Calculated properties

At the r2SCAN meta-GGA level, Bi2MgHfO6 in R3 shows an optical dielectric constant of 5.16, an ionic permittivity of 30.4, a refraction index of 2.27, a birefringence magnitude of 0.057, an optical reflectivity at photon energies below Eg of 0.151 and an electronic dipole polarizability of 18.8 Å³ per formula unit.
According to r²SCAN+U, TaVO4 in P2/c has an average on-site harmonic force constant for tantalum of 493 N/m, an average on-site harmonic force constant for vanadium of 280 N/m and an average on-site harmonic force constant for oxygen of 231 N/m.